Computed values

* HfSnSe4 (space group P-3m1), Te substituting for Se (next to 3 Hf), 1 in 16: r2SCAN+D3(BJ) substitution energy 0.9 eV
* RbZn4As3 (space group P4/mmm), Te substituting for As (8-fold site), 1 in 12: GGA-PBEsol (remark: doubtful) substitution energy 0.4 eV
* Ga4P3N (space group P-43m), Se substituting for N, 1 in 4: RPBE (remark: doubtful: it includes the strain energy of another functional's geometry) substitution energy -1.4 eV
* ordered In₀.₅Ga₀.₅Sb (space group P1), Hg(In) (site 1 of 3), 1 in 6: r²SCAN substitution energy 0.9 eV
* Hg2ZnTe3 (space group P1), Bi substituting for Te (site 5 of 6), 1 in 12: r2SCAN+D4 (remark: doubtful: it includes the strain energy of another functional's geometry) substitution energy 1.4 eV
* ordered W₀.₅Mo₀.₅S₁.₅Te₀.₅ (space group P3m1), N(S) (site 3 of 3), 1 in 12: PET-OMat-S+D3(BJ) (machine-learned potential) substitution energy 1.9 eV
* ordered Ba₀.₅Sr₀.₅Si₂ (space group P3̄m1), Ni(Si) (site 1 of 2), 1 in 16: RPBE (remark: doubtful: it includes the strain energy of another functional's geometry) substitution energy -0.9 eV
* alpha-Si₃N₄, S(N) (site 4 of 4), 1 in 16: SevenNet-0 (machine-learned potential) substitution energy 2.5 eV
* AlCu (space group R3̄m), Fe(Al), 1 in 16: GGA-PBE substitution energy 0.2 eV
* GeC (space group P3m1), N(C) (site 4 of 5), 1 in 20: r²SCAN (remark: doubtful) substitution energy 0.6 eV
* ZrO₂ (space group P4₂/nmc), Y(Zr), 1 in 8: AM05 substitution energy 2.2 eV
* Hf₂ZrCN₂ (space group P3m1), Bi(Hf) (next to 3 C and 3 N), 1 in 8: GGA-PBE substitution energy 6.8 eV
* GeBi₂Te₄, Ti(Bi) (site 2 of 2) in a sheet, 1 in 8: GGA-PBE (remark: doubtful: it includes the strain energy of another functional's geometry) substitution energy -0.6 eV
* Sc2InGaO6 (space group R3), Cd substituting for Ga, 1 in 4: DFT-LDA (remark: doubtful: it includes the strain energy of another functional's geometry) substitution energy 4.3 eV
* Zn₆SSe₅ (space group P3m1), N(S), 1 in 4: GGA-PBE (remark: doubtful: it includes the strain energy of another functional's geometry) substitution energy 3.4 eV
* ordered InSe₀.₇₅S₀.₂₅ (space group P3m1), Ge(In) (site 1 of 4), 1 in 16: PBE+D3(BJ) substitution energy 1.3 eV
* B2 NiAl (space group Pm-3m), Si substituting for Al, 1 in 16: PET-MAD-S 1.6 (machine-learned potential) substitution energy 0.5 eV
* MoSn₃S₈ (space group R3̄m), Sb(Sn), 1 in 6: GGA-PBE substitution energy 0.2 eV
* In₃P₂Sb (space group P3m1), As(P) (site 1 of 2), 1 in 8: PBE+D4 (remark: doubtful: it includes the strain energy of another functional's geometry) substitution energy 0.0 eV
* L21 LuAu₂In, Pb(In), 1 in 8: WC (remark: doubtful: it includes the strain energy of another functional's geometry) substitution energy 0.7 eV
* Hg3Zn3S5Se (space group P3m1, No. 156), B substitutional on Zn (site 3 of 3), 1 in 9: SevenNet-l3i5 (machine-learned potential) substitution energy 2.3 eV
* Ga3Al3PSb5 (space group P3m1), Sn substituting for Al (site 2 of 3), 1 in 9: optB88-vdW (remark: doubtful: it includes the strain energy of another functional's geometry) substitution energy 1.2 eV
* Ba₅Sn₃ (space group Fmmm), Ga(Sn) (8-fold site), 1 in 12: GGA-PBE (remark: doubtful: it includes the strain energy of another functional's geometry) substitution energy 1.2 eV
* Li₂AgSn (space group F4̄3m), Pd(Ag), 1 in 8: PW91 (remark: doubtful: it includes the strain energy of another functional's geometry) substitution energy -0.8 eV